compound	space group	functional	remark	result
orthorhombic lanthanum aluminum gallium nitride (LaAl₂GaN₄)	Pmm2, No. 25	rMS-RPBEl	-	calculated minimum direct band gap 1.855 eV
trigonal calcium tin copper arsenide (Ca₃Sn₂Cu₂As₄)	P3̄m1, No. 164	HSE06	doubtful	calculated bandgap energy 0.3 eV